DFT results

PBEsol on HSE06 geometries gives interstitial Hf in diamond cubic Si in Fd-3m (charge 0, spin 1, about C3v symmetry, nucleus: Si with 4 Si at 2.32 to 2.49 Å and 1 Hf at 2.47 Å, 2.47 Å from the atom with the most spin) (remark: the ground state is unsure; sensitive to the k-mesh) a net spin on the atom (in its Voronoi cell) of 0.038 electrons.